We ran vdW-DF-cx on Li3BC2 (space group C2/m) and found that its depth of a free layer's highest filled level below the vacuum's is 4.24 eV, its step in the vacuum level across a free layer is 0.00 eV, its computed excess of a free layer's band gap over the crystal's is 0.00 eV, its net moment of a free layer is 0 μB per nm² and its exfoliation energy is 120.1 meV/Å². We ran r²SCAN+D4 on YCI (space group C2/m) (orbitals: C I Y) and found that its depth of a free layer's highest filled level below the vacuum's is 4.41 eV, its step in the vacuum level across a free layer is 0.00 eV, its computed excess of a free layer's band gap over the crystal's is 0.00 eV, its net moment of a free layer is 0 μB per nm² and its exfoliation energy is 11.2 meV/Å². We ran r²SCAN+rVV10 on PtCr2Se6 (space group P-31m) and found that its depth of a free layer's highest filled level below the vacuum's is 5.94 eV, its step in the vacuum level across a free layer is 0.00 eV, its computed excess of a free layer's band gap over the crystal's is 0.00 eV, its net moment of a free layer is 15.8 μB per nm² and its exfoliation energy is 24.8 meV/Å².